crystal  case  functional  remark  result
a-InGaO (In:Ga = 1:5)  108 O atoms, defect-free, quenched sample 7  r2SCAN  not checked against measurements; a learned potential made the glass  standard deviation over atoms of the initial-state O 1s shift 0.39 eV; lowest initial-state O 1s binding-energy shift (relative to their mean) -0.91 eV; highest initial-state O 1s binding-energy shift (relative to their mean) 1.10 eV
bare AlN(10-10)  band of the antisymmetric Al-N stretch of N bonded to three Al and Hf (the 3rd highest in wavenumber of 3 such; one mode per cell) at the reacting site after the step Hf(NMe2)4 → Hf(NMe2)3* + NMe2*, 0.9 nm² cell  HSE06-D3(BJ)  the product may have lower forms  harmonic wavenumber 684 cm-1